Computed values

| crystal | space group | case | functional | result |
|---|---|---|---|---|
| Hg1 Se2 Zn1 | P3m1, #156 | biaxial ε∥ = -0.8%, (10-10) plane | r2SCAN meta-GGA | lattice parameter c 6.875 angstrom; theoretical density 6.811 g/cm³; mean nearest-neighbour distance 2.505 angstrom; shortest Se nearest-neighbour distance 2.442 angstrom; distance from Se to its farthest first-shell neighbor 2.642 angstrom; out-of-plane strain ε⊥ for the (10-10) orientation 0.880 % |
| Al10 Ta1 W1 | P312, #149 | [11-20] axis strained uniaxially by -2.4% | r2SCAN meta-GGA | lattice parameter c 8.937 angstrom; theoretical density 5.751 g/cm³; mean nearest-neighbour distance 2.746 angstrom; shortest Al nearest-neighbour distance 2.733 angstrom; distance from Al to its farthest first-shell neighbor 2.877 angstrom; average transverse strain 0.568 % |
| RbN2 | I4/mmm | -0.75% biaxial strain in the (100) plane | DFT (PBEsol) | lattice parameter c 6.785 angstrom; theoretical density 3.025 g/cm³; mean nearest-neighbour distance 1.718 angstrom; shortest N nearest-neighbour distance 1.174 angstrom; distance from N to its farthest first-shell neighbor 1.174 angstrom; out-of-plane strain ε⊥ for the (100) orientation 0.877 % |
| MgTiCo6C2 | P4/mmm | +2% uniaxial strain along [100] | DFT (PBEsol) | lattice parameter c 7.420 angstrom; theoretical density 7.199 g/cm³; mean nearest-neighbour distance 2.005 angstrom; shortest Ti nearest-neighbour distance 2.539 angstrom; distance from Ti to its farthest first-shell neighbor 2.644 angstrom; average transverse strain -0.445 % |